Simulation summary

HSE06 hybrid DFT gives a complex of magnesium substituting for hafnium and sulfur substituting for oxygen in m-hafnium oxide (charge +1, spin 1/2, on the O site with 3 Hf at a mean 2.08 Å, about C1 symmetry, nucleus: O with 3 Hf at 2.07 to 2.13 Å and 1 S at 2.36 Å, 2.36 Å from the atom with the most spin) (remark: this charge is never the stable one) a p-projected spin magnetization within the atom's PAW sphere of 0.047 electrons.